First-principles data

α-cristobalite SiO2(101) with 4.9 Q³ silanols/nm², surface O atom (bonded to H and Si, and to Hf of the adsorbate; level with the adsorbate-free surface's top heavy atom) beside the adsorbed product of the step O-HfCl3* + tBuOH → O-HfCl2(OtBu)* + HCl (earlier: HfCl4 binds at O-H and loses Cl as HCl), at a coverage of 0.61/nm²; r²SCAN ΔSCF on r²SCAN+rVV10 geometries (remark: its lab check passed, but had no case like this; the product may have lower forms); E_B(O 1s) (adsorbate-free surface E_vac = 0, calibrated to one experimental line): 539.34 eV; binding energy offset of the oxygen 1s photoemission peak from the substrate's own peak: 1.37 eV; O 1s initial-state shift vs. the substrate line: 1.28 eV; O 1s core-level shift from the substrate line (final-state part only): 0.09 eV
monoclinic HfO2 (P21/c, monoclinic), point defect As_Hf, net spin moment: 1 μB for charge -2, 0 μB for charge -3; hybrid DFT (HSE06) (remark: one charge is never the lowest (negative U); the same atoms are lower as another defect; such values missed their lab check); energy released on relaxing charge state -2 from the equilibrium geometry of charge state -3 to its own: 1.25 eV; S_HR in charge state -2, from the geometry of charge state -3: 43; ħΩ (charge -2, -2/-3 configuration coordinate): 25 meV; energy released on relaxing charge state -3 from the equilibrium geometry of charge state -2 to its own: 1.23 eV; S_HR in charge state -3, from the geometry of charge state -2: 37; ħΩ (charge -3, -2/-3 configuration coordinate): 28 meV
gas-phase dissociative electron attachment e⁻ + SbH2(OEt) → SbH(OEt) + H⁻; ωB97M-V//ωB97X-D3(BJ) (remark: not checked against measurements); E_th (thermochemical, 0 K): 1.97 eV
Si(111)–SiO2 interface, Si atom (bonded to 4 O at 1.58 to 1.65 Å; 3.1 Å from the defect's centre; 4.7 Å into the amorphous SiO2 from the interface) at interstitial H (charge +1; 5.1 Å into the amorphous SiO2 from the interface) in a stack; PBEsol ΔSCF on HSE06 geometries (remark: atoms' shifts narrowly missed their lab check; one small model of the interface; the frozen core made Si's shifts 12% too large in test molecules); Si 2p binding energy shift with respect to the same atom without the defect: 0.72 eV; initial-state contribution to the Si 2p core-level shift relative to the same atom without the defect: 0.76 eV; final-state contribution to the Si 2p core-level shift relative to the same atom without the defect: -0.04 eV